Computed values

According to harmonic transition-state theory on rev-vdW-DF2, the reaction SiHI2* → SiHI* + I* on Si-terminated TiSi(210) (axes b < c < a) (remark: this method missed its lab check on barriers; a bond is so stretched that an adsorbate may be little more than its pieces; the path may not begin at the reactant's pose) has a log10 of the forward rate constant in s⁻¹ at 200 °C of 11.5, a log10 of the forward rate constant in s⁻¹ at 300 °C of 11.7 and a log10 of the forward rate constant in s⁻¹ at 400 °C of 11.8. At the r²SCAN+rVV10 level, tetragonal (P42/nmc) Hf0.5Zr0.5O2 with Gd on 18.8% of the cation sites and compensating vacancies on 4.69% of the O sites (stress-free, one quasi-random Hf13Zr13Gd6O61 cell) (remark: not checked against measurements; the tetragonal cell is distorted, and is tetragonal only on average; nearer to cubic than to tetragonal) shows a mean electronic dielectric constant of 4.76. According to r²SCAN with HSE06 band edges + a polaron self-interaction correction, the H_i defect in B-tantalum pentoxide (at the chemical-potential limit giving the lowest formation energy, Δμ(H) = -0.71 eV (elemental reference)) (remark: a lower state may be missing; not checked against measurements) has a defect formation energy at the valence band maximum (q = 0) of 1.66 eV. At the DFT (PBEsol) level, Lu5Pb3 (P63/mcm) (r2SCAN structure) shows a ⟨vF⟩ of 2.91 ×10⁵ m/s. At the r²SCAN+rVV10 level, one Na atom on free-standing monolayer 1H-MoTe2 with one Te vacancy in the upper face (where it lands from above) shows a q_Bader(Na) of 0.85 e, a Hirshfeld magnetic moment of Na of 0.01 μB, a total magnetization of 1 μB and a minimum Na–Mo separation of 3.30 angstrom. According to transition-state theory on HSE06-D3(BJ)//r²SCAN+rVV10, the reaction O-H* + SiMe2(nBu)(NMe2) → O-SiMe2(nBu)* + HNMe2 (SiMe2(nBu)(NMe2) = butyl(dimethylamino)dimethylsilane) on a-HfO2 with an OH site density of 6.7 sites/nm² (lateral cell area 1.19 nm², under 10 Pa of gas) (remark: r2SCAN+rVV10 missed its lab check on sticking probabilities; crowded by its periodic images; one patch of a glass that a learned potential made) has a log10 of the site-normalized net reaction rate in s⁻¹ at 150 °C, with competing channels neglected of -2.9, a log10 of the site-normalized net reaction rate in s⁻¹ at 250 °C, with competing channels neglected of -2.2, a log10 of the site-normalized net reaction rate in s⁻¹ at 350 °C, with competing channels neglected of -2.6 and a log10 of the site-normalized net reaction rate in s⁻¹ at 450 °C, with competing channels neglected of -2.8. According to HISS, O-vacancy defect in a-In-Ga-Zn-O of metal composition In:Ga:Zn = 2:3:1 (atomic) (Δμ = 0 relative to ½O2, EF = CBM, sample 6 with 174 atoms) (remark: a learned potential made the glass; not checked against measurements) has a site-minimum formation energy, charge +2 of 3.20 eV and a site-minimum formation energy, charge 0 of 2.91 eV. According to r²SCAN+rVV10, an isolated W adatom on W(110) with in-surface Mn at a concentration of 1/4 ML (remark: not checked against measurements; the added element's arrangement is assumed) has a lowest hopping diffusion barrier of 0.947 eV and an Ea for exchange with a surface atom of 2.740 eV. At the one-shot HSE06 on r²SCAN+rVV10 orbitals and geometries level, a free-standing ZrO2 slab (parent phase: antipolar orthorhombic Pbca, orientation: (100), cation layers: 6) (Miller indices referred to a 10.1 × 5.3 × 5.1 Å cell, 1 HCl adsorbed per 27 Å² surface cell on each side) (remark: not checked against measurements; sensitive to the arrangement of H) shows an ionization energy shift with respect to the bare film (referenced to the bulk band edge, average of both faces) of 0.63 eV. According to DFT (r2SCAN), Cu solute at the Σ3 (111)[1-10] STGB in fcc Ir (1 solute atom per 0.77 nm²) (remark: not checked against measurements) has a free surface segregation energy E_seg (bulk Ir substitutional reference, most stable site on either fracture surface, exothermic negative) of -0.34 eV. According to r²SCAN+rVV10, a shorted MIM structure with TiC(001) plates and a (001)-oriented P4mm KNbO3 insulator (16 cation planes thick, ending in NbO2 below and KO above, rock-salt TiC strained to fit the film, abrupt single-domain model, polarized toward the top interface, at the interface that the polarization points toward) (remark: not checked against measurements; the electrode is strained by up to 8.1%) has a surface density of contacts between the film's O and the electrode's Ti of 6.3 per nm², a minimum d(O–Ti) across the interface (film O, electrode Ti) of 1.94 angstrom, a ⟨d⟩ of O(film)–Ti(electrode) contacts of 1.94 angstrom, a surface density of contacts between the film's K and the electrode's Ti of 31.7 per nm², a minimum d(K–Ti) across the interface (film K, electrode Ti) of 3.10 angstrom and a ⟨d⟩ of K(film)–Ti(electrode) contacts of 3.41 angstrom. At the RPBE//r²SCAN+rVV10 level, a rearranged form of bare C54-TiSi2(001), after adsorbing 5.1 H per nm² (1.57 nm² cell) shows a work function of 4.40 eV and a work function shift with respect to the unmodified surface of 0.10 eV. According to DFT (r2SCAN), N_O accompanied by added F near the interface of an a-SiO2 layer on a-InGaZnO4 (model #2) (6.4 Å deep in a-InGaZnO4, measured from interface 1) (remark: one site in one model; includes a wider rearrangement of the stack; an unsure charge correction; a nearby site is lower; a lower state of another sort isn't counted; not checked against measurements) has a binding energy Eb referenced to an isolated F atom, positive for a bound state, with the defect charge unchanged at +4 of 2.78 eV and an E_bind of F (isolated-atom reference, positive = stable against loss of the atom), EF at the amorphous InGaZnO4 VBM of 2.78 eV. At the transition-state theory on rev-vdW-DF2//r²SCAN+rVV10 (no better than guessing on published processes) level, the initial uptake of dichlorobis(cyclopentadienyl)hafnium with no inhibitor on clean Cu(111) surface versus an a-Ta2O5 surface with 4.7 OH groups per nm² (at 10 Pa precursor) (remark: this method missed its lab check on sticking probabilities; first steps on ideal surfaces, not a film's selectivity; one patch of a glass that a learned potential made; the limits are for a further step that takes 1 s or no time; the slab has a lower form; this approach missed its lab check on selectivity; uptake on Cu(111) may be too high) shows a lower limit of log10 of the uptake-rate ratio Cu(111)/Ta2O5 at 150 °C of -10.1, a lower limit of log10 of the uptake-rate ratio Cu(111)/Ta2O5 at 250 °C of -9.8, a lower limit of log10 of the uptake-rate ratio Cu(111)/Ta2O5 at 350 °C of -8.0, an upper limit of log10(R_Cu(111)/R_Ta2O5) for uptake at 150 °C of -3.2, an upper limit of log10(R_Cu(111)/R_Ta2O5) for uptake at 250 °C of -2.7 and an upper limit of log10(R_Cu(111)/R_Ta2O5) for uptake at 350 °C of -2.0. According to binary-encounter-Bethe (BEB) theory on Hartree-Fock orbitals with an ωB97M-V threshold, gaseous HfCpF3 (name: (cyclopentadienyl)trifluorohafnium) (remark: not checked against measurements; Hartree-Fock's electronic state may differ from DFT's) has a total electron-impact ionization cross section at 70 eV of 15.1 Å², a total electron-impact ionization cross section at 100 eV of 15.4 Å², a total electron-impact ionization cross section at 200 eV of 13.2 Å², a total electron-impact ionization cross section at 500 eV of 8.22 Å² and a total electron-impact ionization cross section at 1000 eV of 5.12 Å². According to r²SCAN ΔSCF, an O atom (of a hydroxyl; neighbours Ga at 1.97 Å (which has 4 O), In at 2.23 Å (5 O), In at 2.58 Å (6 O); H at 0.993 Å; 0.99 Å from the defect) at interstitial H (charge -1; as a hydroxyl; nearest metals Ga at 2.3 Å, Ga at 2.5 Å, In at 2.7 Å, In at 2.9 Å and Ga at 2.9 Å) in a-InGaZnO4 obtained at a quenching rate of 3 K ps⁻¹ (remark: a learned potential made the glass; it may ionize in a larger cell; metals trap two of the electrons, and in HSE06 such forms are almost never as stable as charge +1; includes a lasting rearrangement of the glass; without the cell's charged background, about 0.2 eV higher per unit of positive charge) has an O 1s binding energy relative to the average for oxygen in the defect-free film of 1.53 eV.